ZrSiO4 (I41/amd), Y on Zr's site next to Y on Zr's site, charge -1, spin 1/2, about Cs symmetry, nucleus: Zr with 8 O at 2.12 to 2.30 Å, 4.1 Å from the atom with the most spin
functional: HSE06 hybrid DFT
remark: the isotropic part is numerically unsure by about 3 MHz; the isotropic part lacks core polarization
⁹¹Zr Fermi contact term A_iso: 1.51 MHz